Computed values

Calculations on InGa2B3N6 in P3m1 (at 1.5 GPa) with GGA-PBE yield a change in cell volume of -0.734 %.

With GGA-PBEsol, we obtain for ordered Hf0.75Zr0.25O2 in P-42m, tetragonal (-2.4% (001) biaxial strain) a theoretical band-gap energy of 4.41 eV.

Calculations on Cd2ZnS3 (cadmium zinc sulfide) in P3m1, trigonal with GGA-PBEsol yield a bulk elastic modulus of 65 GPa.

Calculations on c-Na3SbS4 (applied [001]–[110] shear of +6.75%) with GGA-PBEsol yield a static dielectric constant κ of 12.7.